Sc2InGaN4 [Pmmm], neutral vacancy on the Sc sublattice, simulation box of 32 atoms | r2SCAN (remark: doubtful: the moment doesn't fit the electron count, so bands are partly filled on this k-mesh) | computed maximum bandgap in the neighbourhood of the Fermi energy 0.578 eV | computed ε(lowest unoccupied) − ε(highest occupied) 0.000 eV
TiSi3O8 [P2/m] | r²SCAN+rVV10 | computed maximum bandgap in the neighbourhood of the Fermi energy 1.553 eV | computed ε(lowest unoccupied) − ε(highest occupied) 1.553 eV